Computed values

vacuum-separated ZrO2 (111) slab containing 5 cation planes and constructed from the non-centrosymmetric orthorhombic structure (space group Pca2_1), top and bottom surfaces each with 4 adsorbed HF per 46 Å² cell, polar direction c
functional: LDA on r2SCAN+rVV10 geometries
remark: not checked against measurements; includes the effect of the field from its faces' net charge
surface excess energy per unit area relative to the parent crystal and gaseous HF at 0 K, averaged over both sides: -1.063 J/m2
formation energy relative to monoclinic P21/c bulk and gas-phase HF at 0 K: -263.5 meV per cation
E_ads per HF on the clean slab (negative if exothermic): -1.854 eV

vacuum-separated Hf0.5Zr0.5O2 (001) slab containing 6 cation planes and constructed from the non-centrosymmetric orthorhombic structure (space group Pca2_1), polar axis c, Hf and Zr in alternate planes, with 1 × (O replaced by NH) on each face per 26 Å² cell, faces named by its polarization as cut
functional: r2SCAN+rVV10
remark: not checked against measurements; the film left that phase as it relaxed, and what it became depends on the search
slab excess energy over the bulk crystal and isolated NH3 and H2O at 0 K, divided by the combined area of both faces: 2.466 J/m2
total energy referenced to the monoclinic (P21/c) bulk crystal and isolated NH3 and H2O at T = 0 K: 717.6 meV per cation

a free-standing (111) film of 2 cation layers cut from polar orthorhombic (Pca21) HfO2, polar axis c, with 4 H2O taken up on each face per 45 Å² cell
functional: LDA on r2SCAN+rVV10 geometries
remark: not checked against measurements; includes the effect of the field from its faces' net charge
surface excess energy per unit area relative to the parent crystal and gaseous H2O at 0 K, averaged over both sides: -0.688 J/m2
formation energy relative to monoclinic P21/c bulk and gas-phase H2O at 0 K: -433.9 meV per cation

freestanding (0001)-oriented film of wurtzite GaN (P63mc, 10 cation layers thick), clean surface
functional: LDA on r2SCAN+rVV10 geometries
remark: not checked against measurements; the relaxation didn't fully converge; unsure, as the film's gap is nearly or fully closed in r2SCAN+rVV10; includes the effect of the field from its faces' net charge
slab energy in excess of the bulk crystal divided by the total area of both surfaces: 3.278 J/m2
relative energy (bulk P63mc wurtzite taken as zero): 359.4 meV per cation